[DFT-PBE] CSi7 (P-43m): V/N = 17.6 A^3/atom
[PET-OMAD-S (machine-learned potential)] AuNa4Tl3 (P-4m2): arithmetic mean of the Voigt and Reuss shear moduli = 9.45 GPa, isotropic Young's modulus in the Voigt–Reuss–Hill (VRH) scheme = 25.43 GPa, elastic stiffness coefficient c11 = 48.17 GPa, elastic stiffness coefficient c12 = 9.86 GPa, elastic stiffness coefficient c13 = 25.92 GPa, elastic stiffness coefficient c33 = 28.07 GPa
[DFT-r2SCAN] ordered Sn0.5Si0.5O2 (Cmmm) (remark: without LO-TO splitting): highest phonon wavenumber at q = 0 (without LO–TO splitting) = 858 cm^-1
[DFT-PBEsol] H4Li4O10SSe (P1), +0.5% uniaxial strain along [100]: m_e* = 1.11 m₀